Calculated properties

Q: What does transition-state theory on rev-vdW-DF2//r²SCAN+rVV10 give for the reaction SiH2(NEt2)2 → SiH(NEt2)2* + H* (SiH2(NEt2)2 = bis(diethylamino)silane) at a full inhibitor layer of aniline (bound by aniline → C6H6N* + ½ H2; 2.7 per nm²), less one molecule per cell, on pristine W(110) (surface cell area 1.48 nm², p = 10 Pa) (remark: not checked against measurements; an unconfirmed saddle; with estimated vibrations)?
A: The decadic logarithm of the reverse reaction rate constant, k in s⁻¹, at 250 °C is 12.6 and the base-10 logarithm of the reactive sticking coefficient, 250 °C is 0.0.

Task: estimate the transition-state theory on rev-vdW-DF2//r²SCAN+rVV10 result for the reaction N-H* + MoOCl4 → N-MoOCl3* + HCl on NH/TiN(111) (1 ML, adsorbed at the next-layer N sites) (surface cell area 0.93 nm², p = 10 Pa) (remark: this method missed its lab check on sticking probabilities; its electronic state is in doubt; the path was followed in a higher electronic state; the saddle may be that of another motion).
Answer: decadic logarithm of the reverse reaction rate constant, k in s⁻¹, at 250 °C 6.2 and base-10 logarithm of the reactive sticking coefficient, 250 °C -1.5